Simulation summary

Compound; Symmetry; System; Theory; Remark; Result
TiVO₄; No. 11; (010) face, t_film = 3.7 Å; HISS; -; electron affinity 4.16 eV
SnGe; No. 115; -; LAK; -; density of electronic states g(E) within roughly 0.4 eV on either side of the Fermi level 0.071 states/eV per atom
K₃H₂F; No. 71; -; LDA; doubtful: it includes the strain energy of another functional's geometry; E_f -1.27 eV/atom
CaMg₂Pt₉; No. 166; neutral Mg vacancy, 36-atom supercell; HSE; -; density of electronic states g(E) within roughly 0.4 eV on either side of the Fermi level 0.460 states/eV per atom